orthorhombic Ga5Co6Fe(010) surface (Cmmm, #65), 12.1-Å-thick slab
functional: HSE06 hybrid DFT
remark: doubtful: the cells may be in different spin or electronic states, so their differences needn't come from the stated change
density of states within about 0.2 eV of the Fermi level: 0.225 states/eV per atom
spin polarisation near the Fermi level: 3.89 %
largest spin moment on one atom: 3.219 μB